* Na4FeO3 (Cmc21): r²SCAN calculated density 2.56 g/cc, cohesive energy E_c 3.67 eV per atom [observed: Na4FeO3 (Cc): density 2.75 g/cm³ (single crystal)]
* erbium magnesium germanide Er2MgGe2 (P4/mbm): r²SCAN calculated density 7.75 g/cc, energy relative to competing phases -25 meV/atom, electronic density of states at the Fermi level N(E_F) 0.24 per eV per atom
* Cd(OH)Cl (P6_3mc): r2SCAN+rVV10 calculated density 4.65 g/cc, energy relative to competing phases -36 meV/atom, cohesive energy E_c 3.29 eV per atom
* sodium palladium oxide Na2PdO2 (Immm): PBE calculated density 4.56 g/cc, energy relative to competing phases 52 meV/atom, cohesive energy E_c 3.46 eV per atom [observed: Na2PdO2 (orthorhombic): density 4.6 g/cm³ (X-ray density, X-ray diffraction)]
* NaCaBi (F-43m): r²SCAN calculated density 4.31 g/cc, energy relative to competing phases 12 meV/atom, cohesive energy E_c 2.64 eV per atom
* NaNbO3 (R32): r²SCAN calculated density 4.31 g/cc, energy relative to competing phases 135 meV/atom, cohesive energy E_c 5.81 eV per atom [observed: NaNbO3 (lueshite, Pbcm): density 4.575 g/cm³ (X-ray density)]
* lanthanum gallium chloride La3Ga4Cl (I4/mcm): PBE calculated density 6.28 g/cc, energy relative to competing phases -40 meV/atom, cohesive energy E_c 4.09 eV per atom, electronic density of states at the Fermi level N(E_F) 0.37 per eV per atom
* NaMo2O4 (P21/m): PBEsol calculated density 5.52 g/cc
* KLiMgSn intermetallic (F-43m): r²SCAN calculated density 3.16 g/cc, energy relative to competing phases 108 meV/atom, cohesive energy E_c 2.07 eV per atom, electronic density of states at the Fermi level N(E_F) 0.02 per eV per atom
* FeAs2O7 (C2): r2SCAN+U calculated density 4.31 g/cc, energy relative to competing phases 117 meV/atom, electronic density of states at the Fermi level N(E_F) 0.18 per eV per atom
* calcium lanthanum hydride Ca2LaH7 (Immm): r²SCAN calculated density 3.02 g/cc, energy relative to competing phases 57 meV/atom, cohesive energy E_c 3.07 eV per atom
* GeCl2 (P42/mnm): rev-vdW-DF2 calculated density 3.01 g/cc, energy relative to competing phases 31 meV/atom
* lanthanum zirconium oxide La2ZrO5 (C2/m): PBE calculated density 5.61 g/cc, energy relative to competing phases 19 meV/atom, cohesive energy E_c 7.24 eV per atom
* vanadium iridium silicide VIrSi (Pnma): r²SCAN calculated density 10.69 g/cc, cohesive energy E_c 6.29 eV per atom, electronic density of states at the Fermi level N(E_F) 0.066 per eV per atom
* scandium vanadium carbide ScV4C4 (I4/m): PBEsol calculated density 5.31 g/cc, electronic density of states at the Fermi level N(E_F) 0.32 per eV per atom
* Fe5O6F2 (C2): r2SCAN+U calculated density 4.56 g/cc, energy relative to competing phases 109 meV/atom